First-principles data

MnZr24W7N48 (#8) by HSE06 => calculated band gap with spin-orbit coupling 1.35 eV
Sr2PdZn (#160) by r²SCAN+rVV10 => volume 33 Å³/atom
BaPtAl6 (#123) by r2SCAN => volume 21 Å³/atom
ScHf2N3 (P-3m1), (10-12) surface by r2SCAN (remark: on (10−12), with the saddle 0.48 eV below the gas) => barrier to splitting gaseous H2O in r2SCAN 0.00 eV
Y11TaF36 (C2) by r2SCAN => density 5.56 g/cm³, energy above competing phases 82 meV/atom, cohesive energy 6.06 eV/atom
zinc silicate phase IV, Ge at the Zn position (GeZn) by the study of a defect in DD-RSH-CAM (with r²SCAN's lattice and size correction) => defect's donor level by DD-RSH-CAM, below the conduction-band bottom 2.26 eV, defect's deepest level by DD-RSH-CAM, from the nearer band edge 2.26 eV
Cu4ZnAl5 (#164) by r2SCAN => density 5.22 g/cm³, energy above competing phases 19 meV/atom, cohesive energy 3.70 eV/atom, states at Fermi level 0.25 per eV per atom
Fe8Co (110) surface (#139) by r2SCAN => adsorption energy of O by r2SCAN -1.187 eV
HfZr4N6 (Cmcm) by PBEsol => shear modulus 110 GPa, Young's modulus 287 GPa
MnSbSe4 (#12) by optB86b-vdW => volume 24 Å³/atom
CaGaAlSe4 (#40) by DD-r²SCANH with spin-orbit coupling => excess of the least direct gap over the band gap by DD-r2SCANH 0.18 eV
τ-Hf2Ni21B6 (111) surface, non-spin-polarized by PBEsol => surface energy 2.6 J/m2